Calculated properties

Q: What does RPBE//rev-vdW-DF2 give for surface AlH(CH₃)₂ splitting into AlH(CH₃) and CH₃, all adsorbed, on Al/Co-terminated CoAl(110) precovered with 6.6 CH₃ per nm² (simulation cell of 0.91 nm² in the surface plane) (remark: the saddle has no imaginary mode on a rigid slab; the layer rearranges into a higher form than its reference, and a lower one may exist)?
A: The transition-state energy relative to the gas-phase reactant is 0.79 eV.

Q: What does r²SCAN+rVV10//rev-vdW-DF2 give for the reaction RhH(CO)4* → Rh(CO)4* + H* on Rh(111) precovered with 6.0 NH per nm² (1.01 nm² cell) (remark: the same calculation in rev-vdW-DF2 missed its lab check on clean surfaces' barriers; the layer rearranges into a higher form than its reference, and a lower one may exist; the slab's lower magnetic state isn't used; the top lies below the separated reactants or products)?
A: The transition-state energy relative to the gas-phase reactant is -3.62 eV.

Q: What does RPBE//rev-vdW-DF2 give for the reaction SiH3N(CH3)2* → SiH2N(CH3)2* + H* on Si-terminated TaSi2(10-12) precovered with 17.7 Ta per nm² (1.53 nm² cell) (remark: the layer has a lower arrangement that the search missed)?
A: The transition-state energy relative to the gas-phase reactant is -2.41 eV.

Q: What does r²SCAN+rVV10//rev-vdW-DF2 give for the reaction Ti(N(CH3)2)3(Cp)* → Ti(CH3NCH2)(N(CH3)2)2(Cp)* + H* on Si/Ti-terminated C54-TiSi2(131) (axes a < b < c) (remark: the same calculation in rev-vdW-DF2 missed its lab check; the barrier may be too low, as DFT didn't follow the whole path)?
A: The transition-state energy relative to the gas-phase reactant is -1.01 eV.

Task: estimate the RPBE//rev-vdW-DF2 result for the elementary step Ru(acac)3* → Ru(acac)2* + acac* on Ru(10-15) with 1.2 acac nm⁻² preadsorbed (1.69 nm² cell, acac: acetylacetonate) (remark: the barrier may be far too high, as the path may not begin at the reactant's lowest pose).
Answer: transition-state energy relative to the gas-phase reactant 1.30 eV and transition-state destabilisation relative to the clean surface, both energies referenced to the gas (positive = less stable) 1.78 eV

Task: estimate the r²SCAN+rVV10//rev-vdW-DF2 result for the surface reaction MoO₂Br₂* → MoO₂Br* + Br* on silicon-terminated Mo₃Si(110) precovered with 3.7 N(CH₃)₂/nm² (simulation cell of 1.35 nm² in the surface plane) (remark: the same calculation in rev-vdW-DF2 missed its lab check on clean surfaces' barriers; the barrier may be too high, as the path starts above the reactants' lowest state; the layer rearranges into a higher form than its reference, and a lower one may exist; the search may have missed a lower arrangement of the layer).
Answer: transition-state energy relative to the gas-phase reactant -2.23 eV and transition-state destabilisation relative to the clean surface, both energies referenced to the gas (positive = less stable) 0.83 eV

Q: What does r²SCAN+rVV10//rev-vdW-DF2 give for the reaction SiH3CH3* → CH3* + SiH3* on Ru/Si-terminated CsCl-type RuSi(110) precovered with 8.2 CH3 per nm² (simulation cell of 0.97 nm² in the surface plane) (remark: the same calculation in rev-vdW-DF2 missed its lab check on clean surfaces' barriers; the saddle has no imaginary mode on a rigid slab; the surface itself rearranges; the layer rearranges into a higher form than its reference, and a lower one may exist; the saddle is mainly another motion than the bond's breaking)?
A: The transition-state energy relative to the gas-phase reactant is 1.90 eV and the transition-state destabilisation relative to the clean surface, both energies referenced to the gas (positive = less stable) is 2.30 eV.

Task: estimate the optB88-vdW//rev-vdW-DF2 result for the reaction SiH4* → SiH3* + H* on Si-terminated NbSi2(10-12) precovered with 7.8 CH3 per nm² (1.53 nm² cell) (remark: the same calculation in rev-vdW-DF2 missed its lab check on clean surfaces' barriers; the surface itself rearranges; the layer rearranges into a higher form than its reference, and a lower one may exist; may include a further rebuilding of the surface; any barrier to entering the layer is left out).
Answer: transition-state energy relative to the gas-phase reactant -0.03 eV

Task: estimate the rev-vdW-DF2 result for the reaction AlI3* → AlI2* + I* on Al-terminated Al3Ti(110) precovered with 15.0 F per nm² (1.4 nm² cell) (remark: this method missed its lab check on clean surfaces' barriers; the layer has a lower arrangement that the search missed; the surface itself rearranges; the layer rearranges into a higher form than its reference, and a lower one may exist; may include a further rebuilding of the surface; any barrier to entering the layer is left out; only an estimate, as no saddle converged).
Answer: transition-state energy relative to the gas-phase reactant 0.16 eV

Task: estimate the r²SCAN+rVV10//rev-vdW-DF2 result for AlH(CH₃)₂* dissociation to Al(CH₃)₂* and H* on the Al/Sc-terminated Al₃Sc(111) surface at a preadsorbed I coverage of 5.2 nm⁻² (simulation cell of 1.16 nm² in the surface plane) (remark: the same calculation in rev-vdW-DF2 missed its lab check on clean surfaces' barriers; any barrier to entering the layer is left out).
Answer: transition-state energy relative to the gas-phase reactant -1.22 eV

Q: What does optB88-vdW//rev-vdW-DF2 give for the reaction Ni(dmap)2* → Ni(dmap)* + dmap* on Al/Ni-terminated NiAl(110) precovered with 4.9 C2H5 per nm² (1.64 nm² cell, dmap: 1-dimethylamino-2-propoxide) (remark: the same calculation in rev-vdW-DF2 missed its lab check on clean surfaces' barriers; the layer rearranges into a higher form than its reference, and a lower one may exist; any barrier to entering the layer is left out; the saddle is mainly another motion than the bond's breaking; DFT didn't follow the whole path)?
A: The transition-state energy relative to the gas-phase reactant is -0.22 eV.

Q: What does r²SCAN+rVV10//rev-vdW-DF2 give for the reaction Cu(P(CH3)3)(acac)* → Cu(P(CH3)3)* + acac* on Al-terminated θ-CuAl2(001) precovered with 10.9 Al per nm² (1.83 nm² cell, acac: acetylacetonate) (remark: the same calculation in rev-vdW-DF2 missed its lab check on clean surfaces' barriers; the saddle has no imaginary mode on a rigid slab; an earlier saddle may be higher)?
A: The transition-state energy relative to the gas-phase reactant is -3.38 eV.

Task: estimate the rev-vdW-DF2 result for the dissociation of adsorbed Co(CH₂CHCH₂)(CO)₃ into adsorbed Co(CH₂CHCH)(CO)₃ and H on the Cl-covered, Si-terminated CoSi₂(111) surface (8.1 Cl nm⁻²) (simulation cell of 1.49 nm² in the surface plane) (remark: this method missed its lab check on clean surfaces' barriers; the barrier may be too high, as the path starts above the reactants' lowest state; the layer rearranges into a higher form than its reference, and a lower one may exist).
Answer: transition-state energy relative to the gas-phase reactant 1.59 eV

Q: What does RPBE//rev-vdW-DF2 give for the reaction Ir(EtCp)(chd)* → Ir(chd)* + (EtCp)* on Ir(111) precovered with 5.6 CO per nm² (1.61 nm² cell, chd: 1,3-cyclohexadiene) (remark: any barrier to entering the layer is left out; DFT didn't follow the whole path; the saddle is mainly another motion than the bond's breaking)?
A: The transition-state energy relative to the gas-phase reactant is 2.81 eV.

Q: What does RPBE//rev-vdW-DF2 give for the reaction SiCl₄* → SiCl₃* + Cl* on Si-terminated PtSi(011) (axes b < a < c) precovered with 17.7 Pt per nm² (simulation cell of 1.58 nm² in the surface plane) (remark: the saddle is mainly another motion than the bond's breaking)?
A: The transition-state energy relative to the gas-phase reactant is 0.69 eV.

Q: What does RPBE//rev-vdW-DF2 give for the reaction Ni(acac)2* → Ni(acac)* + acac* on Ni/Si-terminated NiSi(111) precovered with 2.6 H per nm² (1.54 nm² cell, acac: acetylacetonate) (remark: the layer rearranges into a higher form than its reference, and a lower one may exist; the path may rise further; only an estimate, as no saddle converged; DFT didn't follow the whole path)?
A: The transition-state energy relative to the gas-phase reactant is 0.92 eV.